Computed values

- amorphous InGaZnO4 (cooled at 270 K/ps), Ga atom (with a share of the trapped electrons; neighbours O at 1.87, 1.89 and 1.96 Å; nearest metal In at 2.71 Å; 1.67 Å from the defect) at an O vacancy (charge 0; the missing O was bonded to 1 In and 2 Ga; nearest metals Ga at 1.7 Å, In at 2.0 Å, Ga at 2.1 Å, Ga at 3.0 Å and Zn at 3.3 Å): HSE06 on r²SCAN geometries (remark: such values missed their lab check; a learned potential made the glass) C_Q (e²qQ/h) of ⁷¹Ga 19.2 MHz, η (EFG) 0.64